Simulation summary

r2SCAN meta-GGA gives phosphorus incorporated on the nitrogen sublattice (site 2 of 4) in Ga5N4As (R3m) (1 in 16) a lattice constant a of 3.359 Å, a c of 42.03 Å, a mean dopant–neighbour distance over the 4 closest atoms of 2.235 Å and a ΔV/V (per-atom volumes) of 3.203 %.
HSE06 hybrid DFT gives a ZnPdRhFe(110) slab (F-43m) (4.2 Å film) a density of states within about 0.2 eV of the Fermi energy of 0.339 states/eV per atom, a spin polarisation in the vicinity of the Fermi level of -27.98 % and a maximum local spin moment of 3.649 Bohr magnetons.
r2SCAN meta-GGA predicts that an IrNb8(100) slab (I4/mmm) (14.5 Å film) has a work function φ of 3.70 eV.
HSEsol gives a (10-10) film of Mn4TiZr (about 12 Å thick) a work function φ of 3.62 eV.
DFT (PBEsol) predicts that a Bi2In2Au3(110) slab (C2/m) (8.1 Å film) (remark: doubtful: the cells may differ in a second way, such as a distortion that only some of them made, so their differences needn't come from the stated change) has a surface energy of 0.58 J m-2.
HSE06 hybrid DFT predicts that the (110) surface of SrCO3 (Ama2) (5.4 Å film) has a calculated band gap E_g of 5.10 eV.
HISS+SOC gives a GaZnTiZr(100) slab (I-4m2) (6.2 Å film) a density of states within about 0.2 eV of the Fermi energy of 0.502 states/eV per atom.
HSE06 hybrid DFT predicts that Ti2ZnAl2Ga (P2/m) has an atomic volume of 15.5 A^3/atom.